First-principles data

Compound; Space group; Functional; Result
hexagonal Cr3Pt; P6_3/mmc, #194; r2SCAN meta-GGA; "density 11.63 g/cm³; mean distance to the nearest neighbour 2.456 Å; lattice constant a 5.364 Å; lattice constant c 4.025 Å; shortest distance from Pt to another atom 2.644 Å"
monoclinic Br3Cs4Sb3; Cm, #8; DFT (PBEsol); "density 4.219 g/cm³; mean distance to the nearest neighbour 3.243 Å; lattice constant a 10.11 Å; lattice constant b 8.964 Å; lattice constant c 10.71 Å; β of the conventional cell 112.8 °"